Computed values

1. alpha-MgCl<sub>2</sub>, two-dimensional (2D) nanosheet, 1L: r²SCAN+D3(BJ) formation energy per atom -2.16 eV per atom
2. Zr<sub>6</sub>FeAs<sub>2</sub> (P31m), germanium substitutional on arsenic (GeAs), 1/6 substitution: r²SCAN+rVV10 mean density of states in a window of roughly ±0.4 eV centred on E<sub>F</sub> 0.884 states/eV per atom